DFT results

| compound | symmetry | system | theory | remark | isotropic hyperfine constant a of yttrium-89 [MHz] | ⁸⁹Y uniaxial hyperfine constant (A∥ − a$_{iso}$)/2 [MHz] |
|---|---|---|---|---|---|---|
| cubic Y$_{2}$O$_{3}$ | Ia$\bar{3}$, no. 206 | substitutional Hf on the Y site adjacent to substitutional F on the O site (Hf$_\text{Y}$–F$_\text{O}$), charge -2, spin 1, on the Y site with 6 O at a mean 2.28 Å, about C1 symmetry, nucleus: Y with 6 O at 2.23 to 2.39 Å, 3.8 Å from the atom with the most spin | DD-PBE0 on HSE06 geometries | hardly checked against measurements for such a metal; the orbital term is left out, and may be large; the isotropic part lacks core polarization | -11.7 | -1.48 |